crystal, space group, theory, length of lattice vector a [Å], cell parameter along the c axis [Å], D_calc [g cm⁻³], ⟨dNN⟩ [Å], avg. distance from Ti to its 12 NNs [Å], experiment
TiAu4, I4/m, DFT-r2SCAN, 6.551, 3.951, 16.36, 2.805, 2.866, a = 6.459 Å (NiMo4 type)